Calculated properties

Within r2SCAN+rVV10, the removal of one surface atom as SiBr3(g) on initially clean Si(111)-(2×2) adatom–rest-atom surface after adsorption of 15.6 Br atoms per nm² (surface area of 1.53 nm² per cell) (remark: not checked against measurements; a rebuilt layer, which a real surface needn't reach; an upper bound) is found to have a removal energy (at the easiest site found, with any ligands taken from the surface) of 1.82 eV.
Within r2SCAN+rVV10//rev-vdW-DF2, Si3H8* → SiH3SiH2SiH2* + H* on Si-terminated CoSi2(111) with 3.4 EtCp nm⁻² preadsorbed (in-plane cell area 1.49 nm²) (remark: the same calculation in rev-vdW-DF2 missed its lab check on clean surfaces' barriers; the layer has a lower arrangement that the search missed; the barrier may be too high, as the path starts above the reactants' lowest state; the clean surface's cell may differ in width; the clean surface's value is doubtful) is found to have an energy of the transition state less that on the clean surface, both relative to the gas of 1.50 eV.
the arsenic vacancy (V_As) close to the interface of gallium-terminated GaAs(001) with Al2O3 (d = 4.7 Å from interface 1 on the GaAs side, upper GaAs (001) face with cation termination contacting Al2O3, 4×Ga coordination) was studied in hybrid DFT (HSE06) (remark: one site in one model), where its net spin moment (charge state 0) equals 1 μB, its shortest distance across the vacancy, Ga-Ga (charge state 0) equals 2.85 Å and its largest Hirshfeld spin of one atom, on Ga (charge state 0) equals 0.36 μB.
Within ωB97X-D3(BJ), gaseous MoO2(acac)Cl (acac: acetylacetonate) is found to have a dipole moment of 7.76 D.
Within LAK on r2SCAN geometries, InSb:Hg (F-43m, N_Hg = 4.5×10²⁰ cm⁻³, 3.12% of In sites) (ordered doping with neutral centers, lattice parameters constrained to undoped r2SCAN+rVV10 values, excluding spin-orbit coupling) (remark: the same calculation in HSE06 missed its lab check) is found to have a calculated change in the band gap (undoped host with as many holes in jellium) of -0.002 eV, a rise of the absorption edge (undoped host with as many holes in jellium) of 0.397 eV, an optical effective mass (undoped host with as many holes in jellium) of 0.381 m_e and a unscreened plasma energy (undoped host with as many holes in jellium) of 1.28 eV.
Within rev-vdW-DF2//r2SCAN+rVV10, the reaction O-H* + TiCp(NMe2)3 → O-Ti(C5H5)(NMe2)2* + HNMe2 (first ligand exchange) on α-cristobalite SiO2(101) surface with 4.9 single silanol groups/nm² (in-plane supercell area of 1.63 nm²) (remark: r2SCAN+rVV10 missed its lab check on barriers; a barrierless path may exist; a higher saddle may lie on the way; the saddle covers only a later part of the step; the saddle covers only part of the step) is found to have a reverse barrier (from the adsorbed products) of 0.13 eV.
interstitial C near the a-HfO2/a-InGaZn4O7 interface (4.3 Å into the amorphous HfO2 from interface 1, bonded to 3 O at charge +4, bonded to 1 Hf + 2 O at charge +2, Fermi level at the VBM of amorphous InGaZn4O7, against graphite) was studied in hybrid DFT (HSE06) (remark: one site in one model; not converged with the cell's size; not checked against measurements), where its formation energy (charge +2) equals -2.84 eV.
N diffusion along the coincidence interface of Ru(0001) with Ti(0001) (coincidence lattice with 16:13 surface cells, θ = 13.9°, ε(Ti) = 2.2%, 2.2%) was studied in RPBE (remark: the same calculation in r2SCAN missed its lab check; an idealized interface), where its energy of the substitutional N above the most stable state of N there equals 2.21 eV.